First-principles data

compound & case & method & remark & ⁷¹Ga NMR quadrupolar coupling parameter C_Q [MHz] \\
\hline
a-InGaZnO$_4$ (low density, 5.53 g/cc) & Ga atom (bonded to 4 O; 3.93 Å from the defect) at an O vacancy holding one H (charge -1; as H on metal; the missing O was bonded to 3 In and 1 Ga; nearest metals Zn at 1.4 Å, In at 1.8 Å, In at 2.3 Å, Ga at 3.0 Å and Ga at 3.5 Å) & HSE06 on r2SCAN geometries & such values missed their lab check; a learned potential made the glass; metals trap two of the electrons, and in HSE06 such forms are almost never as stable as charge +1; includes a lasting rearrangement of the glass & 19.7 \\